First-principles data

1. aqueous-phase scission by HF2⁻ of the Si–O linkage in the SiF3–OB(OH)3⁻ cluster representing borosilicate glass, 3 further explicit waters, etchant at 1 mol/L, associative path: ωB97M-V/SMD//B3LYP-D4 (remark: this method missed its lab check; continuum solvation is poor at so high a charge) Gibbs energy of the reactant complex relative to the separated reactants (25 °C) 28.7 kJ/mol, Gibbs energy of the first transition state relative to the separated reactants (Si-F forms, 25 °C) 34.0 kJ/mol, Gibbs energy of the first intermediate relative to the separated reactants (adduct, 25 °C) -8.7 kJ/mol, Gibbs energy of the second transition state relative to the separated reactants (Si-O forms and H transfer, 25 °C) 16.3 kJ/mol, Gibbs energy of the second intermediate relative to the separated reactants (adduct, 25 °C) -6.3 kJ/mol, Gibbs energy of the third transition state relative to the separated reactants (H transfer, 25 °C) -4.5 kJ/mol
2. the aqueous cleavage of the Si-Si bond of Si(SiH3)2(OH)-SiH3 (a cluster model of silicon) by F⁻, 4 further explicit waters, etchant at 1 mol/L, associative path: LC-ωPBE-D3(BJ)/SMD//B3LYP-D4 (remark: this method missed its lab check) Gibbs energy of the reactant complex relative to the separated reactants (25 °C) 20.4 kJ/mol, Gibbs energy of the first transition state relative to the separated reactants (Si-F forms, 25 °C) 55.9 kJ/mol, Gibbs energy of the intermediate relative to the separated reactants (adduct, 25 °C) 25.8 kJ/mol, Gibbs energy of the second transition state relative to the separated reactants (Si-Si breaks and H transfer, 25 °C) 88.1 kJ/mol, Gibbs energy of the product complex relative to the separated reactants (25 °C) -46.0 kJ/mol
3. Si–Cl cleavage of SiCl(OH)2-Cl by F⁻ (in water), 3 further explicit waters, etchant at 1 mol/L, associative path: ωB97M-V/SMD//B3LYP-D4 (remark: this method missed its lab check) Gibbs energy of the reactant complex relative to the separated reactants (25 °C) 2.6 kJ/mol, Gibbs energy of the first transition state relative to the separated reactants (Si-F forms, 25 °C) 28.3 kJ/mol, Gibbs energy of the intermediate relative to the separated reactants (adduct, 25 °C) -30.5 kJ/mol, Gibbs energy of the second transition state relative to the separated reactants (Si-Cl breaks, 25 °C) -25.9 kJ/mol, Gibbs energy of the product complex relative to the separated reactants (25 °C) -73.6 kJ/mol
4. the aqueous cleavage of the Ge-Si bond of GeH2(SiH3)-SiH3 (a cluster model of SiGe) by water (helped by F⁻), 3 further explicit waters, etchant at 1 mol/L, direct path with no adduct: ωB97M-V/C-PCM//B3LYP-D4 (remark: this method missed its lab check) Gibbs energy of the reactant complex relative to the separated reactants (25 °C) 33.6 kJ/mol, Gibbs energy of the intermediate relative to the separated reactants (with the bond broken and a new group on the center, 25 °C) 164.8 kJ/mol, Gibbs energy of the product complex relative to the separated reactants (25 °C) 42.3 kJ/mol
5. HF2⁻-induced splitting of Si(SiH3)2(OH)-GeH3 (SiGe model cluster) at its Si–Ge bond under aqueous conditions, 3 further explicit waters, etchant at 1 mol/L, associative path: PBE0-D3(BJ)/SMD//B3LYP-D4 (remark: this method missed its lab check) Gibbs energy of the reactant complex relative to the separated reactants (25 °C) 19.1 kJ/mol, Gibbs energy of the first transition state relative to the separated reactants (Si-F forms and 2 H transfers, 25 °C) 54.9 kJ/mol, Gibbs energy of the first intermediate relative to the separated reactants (adduct, 25 °C) 45.4 kJ/mol, Gibbs energy of the second intermediate relative to the separated reactants (with the bond broken and a new group on the center, 25 °C) 48.3 kJ/mol, Gibbs energy of the product complex relative to the separated reactants (25 °C) -45.0 kJ/mol
6. Sn(OH)2F–OSn(OH)3 + H3O⁺(aq) (Sn–O acid hydrolysis, SnO2 cluster model), 3 further explicit waters, etchant at 1 mol/L, hydrolysis: ωB97M-V/C-PCM//B3LYP-D4 (remark: this method missed its lab check; includes the metal's uptake of water; the metal may hold too few waters; forms with a further bridge, which can be much lower, were left out) Gibbs energy of the reactant complex relative to the separated reactants (25 °C) -91.9 kJ/mol, Gibbs energy of the transition state relative to the separated reactants (Sn-O breaks, 25 °C) -42.6 kJ/mol, Gibbs energy of the product complex relative to the separated reactants (25 °C) -79.2 kJ/mol
7. HF2⁻-induced splitting of the B–O bond in the borosilicate glass model B(OH)2-OSi(OH)3 under aqueous conditions, 3 further explicit waters, etchant at 1 mol/L, associative path: r²SCAN-D4/SMD//B3LYP-D4 (remark: this method missed its lab check) Gibbs energy of the reactant complex relative to the separated reactants (25 °C) -7.2 kJ/mol, Gibbs energy of the first transition state relative to the separated reactants (B-F forms and H transfer, 25 °C) 27.0 kJ/mol, Gibbs energy of the first intermediate relative to the separated reactants (adduct, 25 °C) -4.5 kJ/mol, Gibbs energy of the second transition state relative to the separated reactants (H transfer, 25 °C) 1.6 kJ/mol, Gibbs energy of the second intermediate relative to the separated reactants (adduct, 25 °C) -3.3 kJ/mol, Gibbs energy of the third transition state relative to the separated reactants (B-O breaks and H transfer, 25 °C) 24.2 kJ/mol
8. the aqueous cleavage of the Si-O bond of SiF3-OB(OH)2 (a cluster model of borosilicate glass) by H3PO4, 3 further explicit waters, etchant at 1 mol/L, associative path: PBE0-D3(BJ)/SMD//B3LYP-D4 (remark: this method missed its lab check) Gibbs energy of the reactant complex relative to the separated reactants (25 °C) 27.7 kJ/mol, Gibbs energy of the first intermediate relative to the separated reactants (adduct, 25 °C) 8.1 kJ/mol, Gibbs energy of the second transition state relative to the separated reactants (Si-O forms and H transfer, 25 °C) 28.3 kJ/mol, Gibbs energy of the second intermediate relative to the separated reactants (adduct, 25 °C) 12.1 kJ/mol, Gibbs energy of the third intermediate relative to the separated reactants (adduct, 25 °C) 19.4 kJ/mol, Gibbs energy of the fourth intermediate relative to the separated reactants (adduct, 25 °C) 30.4 kJ/mol
9. aqueous cleavage of the Si-O bond of Si(OH)3-OCH3 (a cluster model of deposited SiO2) by water, 3 further explicit waters, in pure water, associative path: ωB97M-V/C-PCM//B3LYP-D4 (remark: this method missed its lab check) Gibbs energy of the reactant complex relative to the separated reactants (25 °C) 8.7 kJ/mol, Gibbs energy of the first transition state relative to the separated reactants (Si-O forms, 25 °C) 55.6 kJ/mol, Gibbs energy of the first intermediate relative to the separated reactants (adduct, 25 °C) 56.8 kJ/mol, Gibbs energy of the second transition state relative to the separated reactants (3 H transfers, 25 °C) 97.8 kJ/mol, Gibbs energy of the second intermediate relative to the separated reactants (adduct, 25 °C) 54.6 kJ/mol, Gibbs energy of the third transition state relative to the separated reactants (Si-O breaks, 25 °C) 56.8 kJ/mol
10. the aqueous cleavage of the Al-O bond of AlF2(H2O)-OAl(OH)2(H2O) (a cluster model of Al2O3) by water, 3 further explicit waters, in pure water, hydrolysis: r²SCAN-D4/SMD//B3LYP-D4 (remark: this method missed its lab check; includes the metal's uptake of water; the metal may hold too few waters; forms with a further bridge, which can be much lower, were left out) Gibbs energy of the reactant complex relative to the separated reactants (25 °C) -47.5 kJ/mol, Gibbs energy of the transition state relative to the separated reactants (Al-O breaks, 25 °C) -1.3 kJ/mol, Gibbs energy of the product complex relative to the separated reactants (25 °C) -25.9 kJ/mol
11. Ge-H bond scission by HF in GeH2(GeH3)-H (a Ge model cluster) in water, 3 further explicit waters, etchant at 1 mol/L, direct path with no adduct: PBE0-D3(BJ)/SMD//B3LYP-D4 (remark: this method missed its lab check) Gibbs energy of the reactant complex relative to the separated reactants (25 °C) 28.1 kJ/mol, Gibbs energy of the transition state relative to the separated reactants (Ge-F forms, Ge-H breaks and 4 H transfers, 25 °C) 140.4 kJ/mol, Gibbs energy of the product complex relative to the separated reactants (25 °C) 26.4 kJ/mol
12. the aqueous cleavage of the Si-O bond of Si(OH)2-O in the ring Si(OH)2O(Si(OH)2O)2 (a cluster model of strained SiO2) by F⁻, 3 further explicit waters, etchant at 1 mol/L, associative path: ωB97M-V/SMD//B3LYP-D4 (remark: this method missed its lab check) Gibbs energy of the reactant complex relative to the separated reactants (25 °C) -12.2 kJ/mol, Gibbs energy of the first transition state relative to the separated reactants (Si-F forms, 25 °C) 25.3 kJ/mol, Gibbs energy of the intermediate relative to the separated reactants (adduct, 25 °C) 1.7 kJ/mol, Gibbs energy of the second transition state relative to the separated reactants (Si-O breaks, 25 °C) 38.1 kJ/mol, Gibbs energy of the product complex relative to the separated reactants (25 °C) 12.6 kJ/mol
13. aqueous cleavage of the Si-F bond of Si(OH)3-F by water (helped by NH4⁺), 3 further explicit waters, etchant at 1 mol/L, associative path: ωB97M-V/SMD//B3LYP-D4 (remark: this method missed its lab check) Gibbs energy of the reactant complex relative to the separated reactants (25 °C) 14.1 kJ/mol, Gibbs energy of the first transition state relative to the separated reactants (Si-O forms, 25 °C) 41.0 kJ/mol, Gibbs energy of the first intermediate relative to the separated reactants (adduct, 25 °C) 37.2 kJ/mol, Gibbs energy of the second intermediate relative to the separated reactants (adduct, 25 °C) 49.3 kJ/mol, Gibbs energy of the third transition state relative to the separated reactants (Si-F breaks and 2 H transfers, 25 °C) 75.3 kJ/mol, Gibbs energy of the product complex relative to the separated reactants (25 °C) 38.0 kJ/mol
14. the aqueous cleavage of the Si-N bond of Si(CH3)(NH2)2-NHSiH3 (a cluster model of SiCN) by OH⁻, 3 further explicit waters, etchant at 1 mol/L, associative path: ωB97M-V/SMD//B3LYP-D4 (remark: this method missed its lab check) Gibbs energy of the reactant complex relative to the separated reactants (25 °C) 28.8 kJ/mol, Gibbs energy of the first transition state relative to the separated reactants (Si-O forms, 25 °C) 63.9 kJ/mol, Gibbs energy of the intermediate relative to the separated reactants (adduct, 25 °C) 54.3 kJ/mol, Gibbs energy of the second transition state relative to the separated reactants (Si-N breaks and H transfer, 25 °C) 73.7 kJ/mol, Gibbs energy of the product complex relative to the separated reactants (25 °C) -20.8 kJ/mol
15. aqueous oxidation of the Si-Si bond of SiH-Si at a corner of a ten-atom cage cut from silicon and capped with H, as on a (111) face (a cluster model of silicon) by HO2⁻, 3 further explicit waters, etchant at 1 mol/L, multistep oxidation: r²SCAN-D4/SMD//B3LYP-D4 (remark: this method missed its lab check) Gibbs energy of the reactant complex relative to the separated reactants (25 °C) 28.1 kJ/mol, Gibbs energy of the first transition state relative to the separated reactants (Si-O forms, 25 °C) 33.7 kJ/mol, Gibbs energy of the intermediate relative to the separated reactants (with the bond whole, 25 °C) 12.1 kJ/mol, Gibbs energy of the second transition state relative to the separated reactants (Si-O forms, Si-Si breaks and O-O breaks, 25 °C) 17.2 kJ/mol, Gibbs energy of the product complex relative to the separated reactants (25 °C) -455.1 kJ/mol
16. Ge-H bond oxidation by H2O2 in water (SiGe cluster model Ge(GeH3)2(SiH3)-H), 3 further explicit waters, etchant at 1 mol/L, one-step oxidation: ωB97M-V/SMD//B3LYP-D4 (remark: this method missed its lab check) Gibbs energy of the reactant complex relative to the separated reactants (25 °C) 26.3 kJ/mol, Gibbs energy of the product complex relative to the separated reactants (25 °C) -329.2 kJ/mol